First-principles data

We ran HSE06+rVV10 on r2SCAN+rVV10 geometries on single Na atom on freestanding 1T-SnS$_2$ monolayer with one S vacancy in the top S layer (remark: the same calculation in r2SCAN+rVV10 missed its lab check) and found that its −ΔE$_{ads}$ at the most stable site, relative to the free atom is 2.64 eV, its penetration transition-state energy vs. free atom is -0.49 eV, its ΔE$_{min}$ (ref. adatom on pristine sheet) is -0.44 eV and its energy difference between the penetration transition state and an adatom on the pristine sheet, positive if the transition state is higher is 1.71 eV. When one Ni atom on free-standing monolayer h-BN with a single N vacancy is calculated with r2SCAN+rVV10 (remark: this method missed its lab check), the −ΔE$_{ads}$ at the most stable site, relative to the free atom is 4.91 eV, the penetration transition-state energy vs. free atom is -2.25 eV, the ΔE at the most stable site vs. bulk Ni is -0.06 eV, the energy at the through-sheet saddle point with respect to bulk nickel is 2.60 eV, the ΔE$_{min}$ (ref. adatom on pristine sheet) is -4.25 eV and the energy difference between the penetration transition state and an adatom on the pristine sheet, positive if the transition state is higher is -1.59 eV. We ran RPBE on r2SCAN+rVV10 geometries on one Sn atom on free-standing monolayer 1H-WSe2 with two Se vacancies, one in each face and as close as they can be (remark: the same calculation in r2SCAN+rVV10 missed its lab check) and found that its −ΔE$_{ads}$ at the most stable site, relative to the free atom is 1.99 eV, its penetration transition-state energy vs. free atom is 1.30 eV, its ΔE$_{min}$ (ref. adatom on pristine sheet) is -1.53 eV and its energy difference between the penetration transition state and an adatom on the pristine sheet, positive if the transition state is higher is 1.75 eV. When the Ru_Cu-C_i pair in copper (space group Fm$\bar{3}$m, cubic) (108-site cell, d$_{pair}$ = 4.08 Å, 1 host neighbor in common, CN(C–Cu) = 6) is calculated with RPBE on rescaled r2SCAN geometries (remark: not checked against measurements; may not be converged with the k-mesh), the binding energy (positive for attraction) is 0.029 eV. When Ta adatom on a free-standing 1H-MoTe$_2$ monolayer containing a single top-layer Te vacancy is calculated with HSE06+rVV10 on r2SCAN+rVV10 geometries (remark: the same calculation in r2SCAN+rVV10 missed its lab check), the −ΔE$_{ads}$ at the most stable site, relative to the free atom is 7.65 eV, the penetration transition-state energy vs. free atom is -5.84 eV, the ΔE$_{min}$ (ref. adatom on pristine sheet) is -5.23 eV and the energy difference between the penetration transition state and an adatom on the pristine sheet, positive if the transition state is higher is -3.43 eV. We ran rev-vdW-DF2 on r2SCAN+rVV10 geometries on one Nb atom on free-standing monolayer h-BN with a single B vacancy (remark: the same calculation in r2SCAN+rVV10 missed its lab check) and found that its −ΔE$_{ads}$ at the most stable site, relative to the free atom is 11.16 eV, its penetration transition-state energy vs. free atom is -9.84 eV, its ΔE$_{min}$ (ref. adatom on pristine sheet) is -10.12 eV and its energy difference between the penetration transition state and an adatom on the pristine sheet, positive if the transition state is higher is -8.81 eV. When Cu single atom on freestanding graphene with a one-hexagon pore whose 6 edge atoms are singly passivated by F is calculated with r2SCAN+rVV10 (remark: this method missed its lab check; a lower state that displaces an atom of the sheet isn't counted), the −ΔE$_{ads}$ at the most stable site, relative to the free atom is 0.70 eV, the ΔE at the most stable site vs. bulk Cu is 3.43 eV and the ΔE$_{min}$ (ref. adatom on pristine sheet) is -0.08 eV. When one Ga atom on ideal, vacancy-free freestanding monolayer graphene is calculated with HSE06+rVV10 on r2SCAN+rVV10 geometries (remark: the same calculation in r2SCAN+rVV10 missed its lab check; may not be converged), the −ΔE$_{ads}$ at the most stable site, relative to the free atom is 1.00 eV and the penetration transition-state energy vs. free atom is 9.50 eV.